Simulation summary

Formula  Symmetry  Method  Atomic volume [Å3/atom]
Ca2CoSi3  Pnnm  PBE  19.0
C2HfVW  R3m  PET-OMat-S (machine-learned potential)  12.1